Computed values

Q: What does r2SCAN give for MgZn2WN4 (No. 121) (remark: signs depend on the cell's orientation)?
A: The piezoelectric stress constant (e14) is -0.24 C/m² and the piezoelectric stress constant (e36) is -0.52 C/m².